Computed values

- Li2SnN2 (space group P-3m1), +1.12% shear strain between [0001] and [1-100]: MACE-MPA-0 (machine-learned potential) (remark: without LO-TO splitting) ω_max(Γ) 514 cm^-1
- sodium metabismuthate (NaBiO3) (space group #161): MACE-MPA-0 (machine-learned potential) (remark: without LO-TO splitting) ω_max(Γ) 648 cm^-1